{"formula": "4H-SiC", "sg": "P63mc", "case": "Nb on Si's site, 4H polytype, quasi-cubic (k) Si site, charge +1, no free-carrier scattering, 1e20 defects/cm³, averaged over directions", "xc": "r2SCAN + T-matrix and Boltzmann transport", "remark": "this method missed its lab check on dopants that give free carriers; the defect's scattering is probably a little low", "lattice thermal conductivity at 300 K (free paths limited by boundaries to 20 nm) [W/(m K)]": 25.0, "lattice thermal conductivity at 300 K (free paths limited by boundaries to 100 nm) [W/(m K)]": 51.6, "lattice thermal conductivity at 300 K (free paths limited by boundaries to 1000 nm) [W/(m K)]": 84.7}